Calculated properties

LiNdSe$_{2}$O$_{8}$ [#2] | r2SCAN | incompressibility: 55 GPa
niobium gallium carbide (Nb$_{4}$GaC$_{2}$) [#194], (0001)-oriented surface | r2SCAN | surface energy σ: 2.49 J/m^2